Simulation summary

Formula, Symmetry, Case, Theory, Result
AlOF, #59, compare: mixture, PBE against the same mixture, PBE decomposition energy E_d (compound minus competing-phase mixture) 42 meV atom⁻¹
LuNi, Pnma, -, r2SCAN meta-GGA, shear modulus of elasticity 31 GPa; modulus of elasticity 84 GPa
SrPa₂O₆, #71, -, r2SCAN meta-GGA, magnetic moment 0.00 μB/atom
Sr₃Tm₂O₆, #167, -, HSE06 hybrid DFT, crystallographic density D_x 6.78 g/cc; energy above the convex hull of competing phases 95 meV atom⁻¹
V₅CoB₁₂, #191, -, r2SCAN meta-GGA, maximum local magnetic moment 1.49 μB; μ_0M 0.15 T; abs((N_↑ − N_↓)/(N_↑ + N_↓)) at E_F 48 %; FM stabilisation energy against the most favourable competing order 24 meV per magnetic atom
PbGeF₈, #12, -, r2SCAN meta-GGA, ΔE for F₂ release 1.46 eV per molecule; first-step weight loss due to F₂ release 8.8 %
(H₃O)Li₂(HSO₄)(SO₄)·H₂O, #1, -, r2SCAN meta-GGA, magnetic moment 0.00 μB/atom
LuV₂B₆, #191, -, r2SCAN meta-GGA, enthalpy of formation -0.79 eV/atom